Calculated properties

| Crystal | Method | Remark | Result |
|---|---|---|---|
| amorphous germanium-antimony-tellurium-selenium (20 at.% Ge, 15 at.% Sb, 37 at.% Te and 28 at.% Se) | r²SCAN+rVV10 | a learned potential made the glass | density ρ 5.177 g cm⁻³; modulus of elasticity 18.1 GPa; average number of nearest neighbors per atom 2.61; average bond length d$_{avg}$ 2.625 Å; formation energy per atom -0.0643 eV/atom |
| amorphous (Zr$_{0.53}$Ti$_{0.47}$)O$_2$ | r²SCAN+rVV10 | a learned potential made the glass | density ρ 4.728 g cm⁻³; modulus of elasticity 130 GPa; mean cationic coordination number ⟨CN⟩ 6.11; average bond length d$_{avg}$ 2.054 Å; formation energy per atom -3.48 eV/atom |